At the r²SCAN+U level, CuCoCrF6 [P-31c] shows a field gradient Vzz (F) of -8.41 ×10²¹ V/m² and a field gradient's asymmetry (F) of 0.52.
At the r²SCAN+rVV10 level, lanthanum magnesium oxide (La3MgO) [Cmmm] shows a field gradient Vzz (Mg) of 0.81 ×10²¹ V/m², a field gradient's asymmetry (Mg) of 0.43, a quadrupole coupling size (Mg) of 3.89 MHz, a highest NQR line (Mg) of 1.13 MHz, a field gradient Vzz (O) of -0.51 ×10²¹ V/m² and a field gradient's asymmetry (O) of 0.02.
At the r²SCAN+U level, strontium uranium molybdenum oxide (Sr2UMoO6) [P21/c] shows a field gradient Vzz (Sr) of -4.80 ×10²¹ V/m², a field gradient's asymmetry (Sr) of 0.30, a quadrupole coupling size (Sr) of 35.4 MHz, a highest NQR line (Sr) of 5.86 MHz, a field gradient Vzz (Mo) of 0.57 ×10²¹ V/m² and a field gradient's asymmetry (Mo) of 0.68.
According to r²SCAN, MgZn3Se4 [I-42m] has a field gradient Vzz (Mg) of 0.009 ×10²¹ V/m², a field gradient's asymmetry (Mg) of 0.00, a quadrupole coupling size (Mg) of 0.042 MHz, a highest NQR line (Mg) of 0.012 MHz, a field gradient Vzz (Se) of -8.76 ×10²¹ V/m² and a field gradient's asymmetry (Se) of 0.12.
At the r²SCAN level, intermetallic Sr2Ca6RhPt [Fm-3m] shows a field gradient Vzz (Pt) of 0.00 ×10²¹ V/m².
According to r²SCAN, strontium copper phosphide (SrCu5P2) [Immm] has a field gradient Vzz (Sr) of 1.97 ×10²¹ V/m², a field gradient's asymmetry (Sr) of 0.39, a quadrupole coupling size (Sr) of 14.5 MHz, a highest NQR line (Sr) of 2.39 MHz, a field gradient Vzz (P) of 0.65 ×10²¹ V/m² and a field gradient's asymmetry (P) of 0.32.
At the r²SCAN+rVV10 level, C26H32Cl2N4NiO2 [P-1] shows a field gradient Vzz (Ni) of 4.49 ×10²¹ V/m², a field gradient's asymmetry (Ni) of 0.90, a quadrupole coupling size (Ni) of 17.6 MHz, a highest NQR line (Ni) of 9.93 MHz, a field gradient Vzz (O) of -13.0 ×10²¹ V/m² and a field gradient's asymmetry (O) of 0.68.
According to r²SCAN, intermetallic Sc3Pd12Ga [P4/mmm] has a field gradient Vzz (Ga) of -0.83 ×10²¹ V/m², a field gradient's asymmetry (Ga) of 0.00, a quadrupole coupling size (Ga) of 3.43 MHz and a highest NQR line (Ga) of 1.72 MHz.
According to r²SCAN, CsAl3(Se2O5)3(SeO3)2 [P-62c] has a field gradient Vzz (Cs) of 5.10 ×10²¹ V/m², a field gradient's asymmetry (Cs) of 0.00, a quadrupole coupling size (Cs) of 0.423 MHz, a highest NQR line (Cs) of 0.091 MHz, a field gradient Vzz (Al) of -1.51 ×10²¹ V/m² and a field gradient's asymmetry (Al) of 0.11.
At the r²SCAN level, VCr4Al [F-43m] shows a field gradient Vzz (V) of 0.00 ×10²¹ V/m², a field gradient Vzz (Cr) of -3.14 ×10²¹ V/m², a field gradient's asymmetry (Cr) of 0.00, a quadrupole coupling size (Cr) of 11.4 MHz, a highest NQR line (Cr) of 5.69 MHz and a field gradient Vzz (Al) of 0.00 ×10²¹ V/m².
According to r²SCAN, intermetallic CaIrPtGa2 [P4/nmm] has a field gradient Vzz (Ca) of 0.01 ×10²¹ V/m².
At the r²SCAN level, LaCuAsP [Imm2] shows a field gradient Vzz (La) of 4.32 ×10²¹ V/m², a field gradient's asymmetry (La) of 0.53, a quadrupole coupling size (La) of 21.5 MHz, a highest NQR line (La) of 4.48 MHz, a field gradient Vzz (Cu) of -1.19 ×10²¹ V/m² and a field gradient's asymmetry (Cu) of 0.29.
According to r²SCAN, intermetallic CuAgIn4 [I4/mcm] has a field gradient Vzz (In) of 4.57 ×10²¹ V/m², a field gradient's asymmetry (In) of 0.18, a quadrupole coupling size (In) of 85.3 MHz and a highest NQR line (In) of 14.2 MHz.
According to r²SCAN, ordered Ba0.75Ca0.25Au [P4/mmm] has a field gradient Vzz (Ca) of 3.08 ×10²¹ V/m², a field gradient's asymmetry (Ca) of 0.00, a quadrupole coupling size (Ca) of 3.04 MHz and a highest NQR line (Ca) of 0.651 MHz.
According to r²SCAN+rVV10, cesium strontium hydride (Cs2SrH4) [I4/mmm] has a field gradient Vzz (Cs) of -2.84 ×10²¹ V/m², a field gradient's asymmetry (Cs) of 0.00, a quadrupole coupling size (Cs) of 0.235 MHz, a highest NQR line (Cs) of 0.050 MHz, a field gradient Vzz (Sr) of 0.23 ×10²¹ V/m² and a field gradient's asymmetry (Sr) of 0.00.
At the r²SCAN level, gold gallium antimonide (AuGaSb) [P-1] shows a field gradient Vzz (Ga) of -10.3 ×10²¹ V/m², a field gradient's asymmetry (Ga) of 0.73, a quadrupole coupling size (Ga) of 42.5 MHz, a highest NQR line (Ga) of 23.1 MHz, a field gradient Vzz (Sb) of -8.12 ×10²¹ V/m² and a field gradient's asymmetry (Sb) of 0.87.